Simulation summary

GGA-PBEsol run on HfNBr, sheet, +2% biaxial strain in its plane (remark: without LO-TO splitting) finished: maximum zone-center phonon frequency (no LO-TO splitting) = 632 cm-1